First-principles data

Task: estimate the PET-MAD-S 1.6 (machine-learned potential) result for monoclinic Sn2SrCs2Se2S2 (C2/m, monoclinic) (remark: doubtful: the cell and its end members may not have kept one structure).
Answer: ΔH_mix relative to Cs2SrSn2Se4 (C2/m) and Cs2SrSn2S4 (C2/m) -4.236 meV/atom